DFT results

Formula & System & Theory & Remark & Result \\
\hline
the reaction Zr(CH3O)(MeCp)2(CH3)* → Zr(MeCp)2(CH3)* + CH3O* on Si-terminated ZrSi2(021) (axes c < a < b) & - & RPBE//rev-vdW-DF2 & an earlier saddle may be higher; only an estimate, as no saddle converged & reaction barrier measured from the adsorbed reactant 1.21 eV; transition-state energy relative to the gas-phase reactant 1.26 eV \\
CH₂CCHNCH₂* → CH₂CCHNCH* + H* step on the (101) face of Al/Cu-terminated θ-CuAl₂ & - & optB88-vdW//rev-vdW-DF2 & the same calculation in rev-vdW-DF2 missed its lab check & reaction barrier measured from the adsorbed reactant 1.15 eV; transition-state energy relative to the gas-phase reactant -1.60 eV \\
the reaction Co(tmeda)(C2H4)* → Co(C2H4)* + tmeda* on Co(0001) & tmeda: tetramethylethylenediamine & optB88-vdW//rev-vdW-DF2 & the same calculation in rev-vdW-DF2 missed its lab check; the barrier may be too low, as DFT didn't follow the whole path & reaction barrier measured from the adsorbed reactant 1.16 eV \\
decomposition step of surface-bound cyclic CH(O)CHCHCH₂CHCH to cyclic CH(O)CHCHCHCHCH plus adsorbed H on Rh(100) & - & r²SCAN+rVV10//rev-vdW-DF2 & the same calculation in rev-vdW-DF2 missed its lab check & reaction barrier measured from the adsorbed reactant 0.50 eV \\
HCOOH* → CHOH* + O* on Mo(110) precovered with 3.6 PF₃/nm² & 1.12 nm² cell & r²SCAN+rVV10//rev-vdW-DF2 & the same calculation in rev-vdW-DF2 missed its lab check on clean surfaces' barriers & reaction barrier measured from the adsorbed reactant 0.42 eV; reverse barrier referenced to the products adsorbed separately 1.56 eV; change in transition-state energy from the clean surface, with both energies relative to the gas -0.13 eV \\
splitting of surface-bound SiH₂Br₂ into surface-bound SiH₂Br and one bromine adatom on the molybdenum/silicon-terminated (110) face of tetragonal MoSi₂ & - & rev-vdW-DF2 & this method missed its lab check; it probably has a faster way to split; the saddle is mainly another motion than the bond's breaking & reaction barrier measured from the adsorbed reactant 0.27 eV; transition-state energy relative to the gas-phase reactant -1.89 eV \\
reaction HfCp(NH)Cl* → Hf(NH)Cl* + (Cp)* on Hf/N-terminated HfN(100) & - & r²SCAN+rVV10//rev-vdW-DF2 & the same calculation in rev-vdW-DF2 missed its lab check; the barrier may be too low, as DFT didn't follow the whole path; a much lower path may exist; DFT didn't follow the whole path & reaction barrier measured from the adsorbed reactant 1.46 eV \\
reaction Ru(dmpd)2* → Ru(dmpd)* + dmpd* on Ru(0001) precovered with 5.0 H per nm² & 1.59 nm² cell, dmpd: 2,4-dimethylpentadienyl & rev-vdW-DF2 & this method missed its lab check on clean surfaces' barriers; the barrier may be far too high, as the path may not begin at the reactant's lowest pose; the search may have missed a lower arrangement of the layer; DFT didn't follow the whole path; the saddle is mainly another motion than the bond's breaking & reaction barrier measured from the adsorbed reactant 0.85 eV \\